DFT results

We ran r2SCAN shifted to the HSE06 gap on Al2Te2O7 [C2/c] and found that its principal index of refraction at λ = 589 nm with vibration direction 39° from c is 1.78, its index of refraction for b-polarized light (589 nm) is 1.90 and its 589 nm refractive index along an indicatrix axis inclined at 33° to a is 2.05.
We ran r2SCAN+rVV10 shifted to the HSE06 gap on C₈H₁₂N₆O₃ [P1̄] and found that its 589 nm refractive index along an indicatrix axis inclined at 37° to a is 1.61, its refractive index at 589 nm in a direction 28° from the b axis is 1.77 and its principal index of refraction at λ = 589 nm with vibration direction 48° from c is 1.85.
We ran r2SCAN+U shifted to the HSE06 gap on K₃ZnNi₂F₉ (potassium zinc nickel fluoride) [P3̄m1] and found that its RI at 589 nm (polarization ⊥ c) is 1.51 and its refractive index at 589 nm for light polarized along c is 1.52.
We ran r2SCAN shifted to the HSE06 gap+SOC on the K-Mg-Bi compound KMgBi [P4/nmm] and found that its RI at 589 nm (polarization ⊥ c) is 3.65 and its refractive index at 589 nm for light polarized along c is 3.47.
When CsRbMnCl₄ (cesium rubidium manganese chloride) [P2₁/m] is calculated with r2SCAN+U+rVV10 shifted to the HSE06 gap, the index of refraction for b-polarized light (589 nm) is 1.66, the 589 nm refractive index along an indicatrix axis inclined at 46° to a is 1.66 and the principal index of refraction at λ = 589 nm with vibration direction 24° from c is 1.67.
When RbLi₂TaSe₄ (rubidium lithium tantalum selenide) [Ama2] is calculated with r2SCAN+rVV10 shifted to the HSE06 gap, the refractive index for 589 nm light polarised parallel to the a-axis is 2.26, the index of refraction for b-polarized light (589 nm) is 2.27 and the refractive index at 589 nm for light polarized along c is 2.30.
We ran r2SCAN+U shifted to the HSE06 gap on Li₃MnAl₂O₆ (lithium manganese aluminum oxide) [P1̄] and found that its refractive index at 589 nm in a direction 35° from the b axis is 1.72, its principal index of refraction at λ = 589 nm with vibration direction 45° from c is 1.76 and its principal index of refraction at λ = 589 nm with vibration direction 51° from c is 1.87.
We ran r2SCAN shifted to the HSE06 gap on Cs₂TlGa₃F₁₂ (cesium thallium gallium fluoride) [R3̄m] and found that its RI at 589 nm (polarization ⊥ c) is 1.55 and its refractive index at 589 nm for light polarized along c is 1.56.
We ran r2SCAN shifted to the HSE06 gap on SmCuO₂ (samarium copper oxide) [R3̄m] and found that its RI at 589 nm (polarization ⊥ c) is 2.20 and its refractive index at 589 nm for light polarized along c is 2.03.
When Rb₃AcTa₂O₈ (rubidium actinium tantalum oxide) [P3̄m1] is calculated with r2SCAN shifted to the HSE06 gap, the RI at 589 nm (polarization ⊥ c) is 1.73 and the refractive index at 589 nm for light polarized along c is 1.79.
We ran r2SCAN+rVV10 shifted to the HSE06 gap on RbLuGeSe₃ [P2₁/m] and found that its principal index of refraction at λ = 589 nm with vibration direction 22° from c is 2.54, its 589 nm refractive index along an indicatrix axis inclined at 43° to a is 2.65 and its index of refraction for b-polarized light (589 nm) is 4.15.
We ran r2SCAN shifted to the HSE06 gap on NaTlCu₂F₈ (sodium thallium copper fluoride) [I422] and found that its RI at 589 nm (polarization ⊥ c) is 1.61 and its refractive index at 589 nm for light polarized along c is 1.65.
When KAgCdS₂ (potassium silver cadmium sulfide) [P2/c] is calculated with r2SCAN+rVV10 shifted to the HSE06 gap, the index of refraction for b-polarized light (589 nm) is 2.28, the 589 nm refractive index along an indicatrix axis inclined at 3° to a is 2.31 and the refractive index at 589 nm nearly normal to the ab plane is 2.35.
We ran r2SCAN shifted to the HSE06 gap on KCo₂Cr₃S₈ (potassium cobalt chromium sulfide) [C2/m] and found that its 589 nm refractive index along an indicatrix axis inclined at 14° to a is 3.86, its principal index of refraction at λ = 589 nm with vibration direction 29° from c is 4.35 and its principal refractive index at 589 nm approximately along b* is 5.41.
When Bi6TiV2O16 [C2] is calculated with r2SCAN shifted to the HSE06 gap, the index of refraction for b-polarized light (589 nm) is 2.33, the 589 nm refractive index along an indicatrix axis inclined at 11° to a is 2.37 and the principal index of refraction at λ = 589 nm with vibration direction 55° from c is 2.41.
When Mg₃ZrTi₂N₆ (magnesium zirconium titanium nitride) [C2/m] is calculated with r2SCAN shifted to the HSE06 gap, the refractive index at 589 nm normal to the ab plane is 2.91, the index of refraction for b-polarized light (589 nm) is 3.37 and the refractive index for 589 nm light polarised parallel to the a-axis is 3.37.
When C₆H₈N₂O₄ [P2₁/c] is calculated with r2SCAN+rVV10 shifted to the HSE06 gap, the 589 nm refractive index along an indicatrix axis inclined at 21° to a is 1.75, the index of refraction for b-polarized light (589 nm) is 1.96 and the principal index of refraction at λ = 589 nm with vibration direction 36° from c is 2.66.
When RaSr₃Mn₄O₁₂ (radium strontium manganese oxide) [P6̄m2] is calculated with r2SCAN+U shifted to the HSE06 gap, the RI at 589 nm (polarization ⊥ c) is 2.37 and the refractive index at 589 nm for light polarized along c is 2.53.
When C₆H₁₈MnN₄Se₃Sn [P1̄] is calculated with r2SCAN+rVV10 shifted to the HSE06 gap, the 589 nm refractive index along an indicatrix axis inclined at 42° to a is 2.00, the principal index of refraction at λ = 589 nm with vibration direction 34° from c is 2.09 and the 589 nm refractive index along an indicatrix axis inclined at 52° to a is 2.12.
When Cr₂Te₄O₁₁ [P2₁/c] is calculated with r2SCAN+U shifted to the HSE06 gap, the 589 nm refractive index along an indicatrix axis inclined at 30° to a is 2.06, the index of refraction for b-polarized light (589 nm) is 2.12 and the principal index of refraction at λ = 589 nm with vibration direction 21° from c is 2.16.
We ran r2SCAN shifted to the HSE06 gap on Ba₆Co₂₅S₂₇ (barium cobalt sulfide) [P1̄] and found that its 589 nm refractive index along an indicatrix axis inclined at 25° to a is 2.87, its refractive index at 589 nm in a direction 9° from the b axis is 3.26 and its principal index of refraction at λ = 589 nm with vibration direction 24° from c is 3.27.
We ran r2SCAN shifted to the HSE06 gap on Na₆CuF₁₂ (sodium copper fluoride) [R3̄] and found that its RI at 589 nm (polarization ⊥ c) is 1.55 and its refractive index at 589 nm for light polarized along c is 1.53.
When LiAm₃TaO₆ (lithium americium tantalum oxide) [R3̄c] is calculated with r2SCAN shifted to the HSE06 gap, the RI at 589 nm (polarization ⊥ c) is 3.42 and the refractive index at 589 nm for light polarized along c is 3.34.
We ran r2SCAN shifted to the HSE06 gap on La₃AsO₃ [C2/m] and found that its 589 nm refractive index along an indicatrix axis inclined at 9° to a is 2.75, its refractive index at 589 nm nearly normal to the ab plane is 2.92 and its index of refraction for b-polarized light (589 nm) is 3.45.